DFT results

## a-InGaZnO₄ cooled at a rate of 270 × 10¹² K/s, O atom (neighbours Ga at 1.86 Å (which has 4 O), In at 2.04 Å (3 O), Zn at 2.06 Å (4 O); 2.55 Å from the defect) at an O vacancy holding one H (charge 0; as H on metal; the missing O was bonded to 2 In, 1 Ga and 1 Zn; nearest metals Ga at 1.8 Å, Zn at 1.8 Å, In at 2.3 Å, In at 3.5 Å and In at 3.6 Å)
LAK on r2SCAN geometries results
remark: not checked against measurements; a learned potential made the glass; this form is never the stable one in HSE06
isotropic ¹⁷O hyperfine coupling: -47.3 MHz
principal ¹⁷O hyperfine value (smallest in size): -30.8 MHz
principal ¹⁷O hyperfine value (middle in size): -31.1 MHz
principal ¹⁷O hyperfine value (largest in size): -79.9 MHz